Computed values

Crystal; Space group; Case; Functional; Result
Ba₂H₆Os; Fm3̄m; -; HSE06; "calculated largest spacing between adjacent energy levels near the Fermi level 3.132 eV; calculated E_LUMO − E_HOMO 3.132 eV"
Ir₇Nb₅; Pmm2; -; r2SCAN; D(E) averaged from about 0.4 eV below to about 0.4 eV above EF 0.773 states/eV per atom
α-zirconium diiodide; P2₁/m; 2D slab, 1 layer; r2SCAN+D3(BJ); me* 0.61 m₀
Cu₄PdPt₅; P2/m; -; r2SCAN; D(E) averaged from about 0.4 eV below to about 0.4 eV above EF 0.752 states/eV per atom